{"compound": "diamond cubic Si", "space_group": "Fd-3m", "system": "Sn on Si's site next to interstitial C, charge -1, spin 1/2, about Cs symmetry, nucleus: Si with 1 C at 1.79 Å, 2 Si at 2.31 Å and 1 Sn at 2.62 Å, 2.67 Å from the atom with the most spin", "method": "PBEsol on HSE06 geometries", "remark": "probably depends on the cell's size; the isotropic part lacks core polarization", "isotropic ²⁹Si hyperfine coupling a [MHz]": -37.6, "axial ²⁹Si hyperfine coupling b (A∥ = a + 2b) [MHz]": -1.31}